Task: estimate the r²SCAN result for Ti2Nb6C4AsP3 (Cm).
Answer: N(E) within ~0.4 eV of EF 0.288 states/eV per atom

Task: estimate the PET-OMat-S (machine-learned potential) result for TiNi3SiGe (P-6m2).
Answer: elastic stiffness coefficient c11 11.07 GPa, elastic stiffness coefficient c12 384.6 GPa, elastic stiffness coefficient c13 64.83 GPa, elastic stiffness coefficient c33 327.0 GPa and elastic stiffness coefficient c44 -8.32 GPa